Calculated properties

formula & symmetry & case & functional & remark & result \\
\hline
Ca$_5$Ag$_4$Zn(1 1 0) surface & P4/mmm & 10.3 Å slab & optB88-vdW & - & WF 3.01 eV \\
ScV$_4$Ru$_5$ & P4/mmm & - & DFT (PBEsol) & - & lowest Γ-point phonon frequency excluding acoustic modes (imaginary reported as negative) 70.14 cm-1 \\
NiPtPd4Tl2 & Cmmm & - & SOGGA & - & atomic volume 15.5 Å³ per atom \\
ZrAuInSn & Pmmm & - & hybrid DFT (HSE06) & - & D(E) averaged from about 0.4 eV below to about 0.4 eV above E$_F$ 0.340 states/eV per atom \\
Sb2S2Se & C2/m & neutral S vacancy (2-fold site), 30-atom cell, from the pure elements & DFT (LDA) & doubtful: it includes the strain energy of another functional's geometry & ΔE$_f$ 1.83 eV \\
TiVO$_4$(1 1 0) surface & Pmma & 4.0 Å slab & DFT (PBEsol) & - & magnetic moment per atom 0.08 μB per atom \\
Pt$_2$CuGa$_3$ & R$\bar{3}$c & - & DFT (PBEsol) & - & D(E) averaged from about 0.4 eV below to about 0.4 eV above E$_F$ 0.344 states/eV per atom \\
L12 Ni$_3$Fe & - & substitutional Ge on the Fe site (Ge$_\text{Fe}$), 1 of 8 replaced & DFT (PBEsol) & - & ΔE$_{sub}$ -0.76 eV \\